Simulation summary

## β-Si3N4 (0001) with surface densities of 6.0 nm⁻² for NH2 and 6.0 nm⁻² for NH, Si atom (in Cl4H3N2Si2; bonded to 3 Cl and Si) of the adsorbed product of the step N-Si(SiCl3)Cl2* + N2H4 → N-Si(SiCl3)Cl(NHNH2)* + HCl (earlier: Si2Cl6 binds at N-H and loses Cl as HCl; SiCl3 = trichlorosilyl), surface concentration Γ = 0.67 nm⁻²
r2SCAN ΔSCF on r2SCAN+rVV10 geometries results
remark: not checked against measurements; the product may have lower forms
Si 2p3/2 XPS chemical shift referenced to the Si atom bonded to Si and 3 Cl in the free Si2Cl6 molecule: -1.93 eV
initial-state Si 2p3/2 binding energy shift with respect to Si bound to 3 Cl and another Si in gaseous Si2Cl6: -1.09 eV
relaxation contribution to the Si 2p3/2 chemical shift, referenced to silicon bonded to 3 Cl and one Si in the free Si2Cl6 molecule: -0.84 eV